DFT results

crystal; case; functional; remark; Hf 4f7/2 relative binding energy (substrate line set to zero) [eV]; Hf 4f7/2 CLS in the initial-state approximation, relative to the substrate peak [eV]; final-state term of ΔE_B(Hf 4f7/2) relative to the substrate peak [eV]
clean m-HfO₂(001); "surface Hf atom (bonded to 4 O, and to O of the adsorbate; 0.8 Å below the adsorbate-free surface's top heavy atom) beside intact adsorbed MoO2Cl2, θ = 0.95 nm⁻²"; r2SCAN ΔSCF on r2SCAN+rVV10 geometries; "its lab check passed, but had no case like this; the surface is metastable, as it has a lower form; partly dissociated, with a bond stretched by over 18%; at best metastable, as a reacted form is lower; a bond of the surface opens; less sure for a transition metal in a compound"; -0.13; -0.30; 0.17